DFT-HSE06 run on Ca1 O2 Sr1 (110) [P4/mmm], 17.4 Å thick finished: average nearest-neighbor distance = 2.444 Å, slab thickness between the outermost nuclei = 15.12 Å, shortest interatomic distance = 2.313 Å
DFT-PBEsol run on Ca3 Pd2 Sn3 (010) [C2/m], 4.6 Å thick finished: average nearest-neighbor distance = 2.799 Å, slab thickness between the outermost nuclei = 2.601 Å, shortest interatomic distance = 2.648 Å